Calculated properties

We ran DFT-r2SCAN on In2O3 (P-3m1, trigonal) and found that its electron effective mass is 0.17 m_e. As measured, In2O3 (cubic, Ia-3) has an electron mass of 0.3 m_e.